Computed values

According to ωB97M-V/C-PCM//B3LYP-D4, the aqueous cleavage of the Si-Si bond of SiH3-SiH3 (a cluster model of silicon) by water (helped by ethylenediamine) (extra explicit waters: 3, etchant: 1 M, mechanism: associative) (remark: this method missed its lab check) has a Gibbs free energy barrier at 25 °C (largest rise from the reactants or any preceding minimum) of 73.7 kJ/mol and a base-10 logarithm of the per-bond Eyring rate in s⁻¹ at 25 °C and an etchant concentration of 1 mol L⁻¹ of -0.1.